Simulation summary

- In$_4$PtSc$_5$(101) surface [P4/mmm], 9.6 Å thick layer: r²SCAN+SOC surface energy 1.33 J/m²
- AlWTi$_2$(110) surface [P4/mmm], 4.6 Å thick layer: DFT (r2SCAN) surface energy 2.35 J/m²
- AlRh$_3$(100) surface [I4/mmm], 3.8 Å thick layer: DFT-LDA (remark: doubtful: it includes the strain energy of another functional's geometry) surface energy 2.85 J/m²
- Ni$_5$As$_2$(010) surface [Ibam], 11.2 Å thick layer: DFT (r2SCAN) surface energy 1.61 J/m²
- Sr2ZnPAs [P21/m], (100) surface, 7.0 Å film: PET-MAD-S 1.6 (machine-learned potential) surface energy 0.41 J/m²
- Cu$_4$Pd(010) surface [C2/m], 3.7 Å thick layer: r²SCAN+rVV10 surface energy 2.01 J/m²
- PbMg$_2$F$_6$(10-11) surface [P-31m], 10.3 Å thick layer: DFT-LDA (remark: doubtful: it includes the strain energy of another functional's geometry) surface energy 0.65 J/m²
- RbLiWO4 [I-4], (100) surface, 8.6 Å film: DFT (r2SCAN) surface energy 0.34 J/m²
- Ti2Au2C [R-3m], (10-11) surface, 10.5 Å film: mBEEF (remark: doubtful: it includes the strain energy of another functional's geometry) surface energy 1.45 J/m²
- Ni$_3$Ca$_2$O$_8$(110) surface [C2/m], 10.0 Å thick layer: r²SCAN+rVV10 surface energy 1.42 J/m²
- BiAgBaSe$_3$(010) surface [P2$_1$/m], 4.3 Å thick layer: DFT (PBEsol) surface energy 0.45 J/m²
- Pt$_2$FeW(110) surface [P4/mmm], 3.8 Å thick layer: MACE-MPA-0 (machine-learned potential) surface energy 2.26 J/m²
- Ni$_3$Fe$_2$Mn(100) surface [C2/m], 3.7 Å thick layer: SOGGA (remark: doubtful: it includes the strain energy of another functional's geometry) surface energy 2.67 J/m²
- face-centered cubic Pt(111) surface, 9.0 Å thick layer: EAM (force field) surface energy 1.62 J/m² [measured: Pt (Fm-3m): mean surface energy = 2.28 J/m² (solid at melting point)]
- AgAs2 [P21/c], (001) surface, 7.7 Å film: hybrid DFT (HSE06) (remark: doubtful: it includes the strain energy of another functional's geometry) surface energy 0.88 J/m²
- Ag$_2$Ba(11-20) surface [P6/mmm], 9.6 Å thick layer: DFT (r2SCAN) surface energy 0.67 J/m²